Computed values

r²SCAN run on GaPtPd2 (P4/mmm) finished: bare plasma frequency ωpl = 4.79 eV, rms band velocity at the Fermi level = 3.77 ×10⁵ m/s, electrical resistivity times electron MFP = 9.05 ×10⁻¹⁶ Ω m², smallest intraband plasma frequency = 4.73 eV, maximum plasma energy ħω_p = 4.93 eV, electrical resistivity times electron mean free path (ρ·λ) for transport along the best axis = 8.62 ×10⁻¹⁶ Ω m²